DFT results

- Ga₂SnTe (I4̄2d, No. 122): HSE06 with spin-orbit coupling computed bandgap energy 0.50 eV